According to PET-MAD-S 1.6 (machine-learned potential), Ti4Pt5Pd in P4/mmm has an elastic constant C$_{44}$ of 85.76 GPa, a Voigt-Reuss-Hill Poisson ratio ν$_{VRH}$ of 0.342, a longitudinal sound velocity v$_{l}$ (polycrystalline) of 4.361 km/s, a transverse acoustic velocity v$_{T}$ in polycrystalline form of 2.136 km/s and a Debye temperature (elastic) of 287.4 K.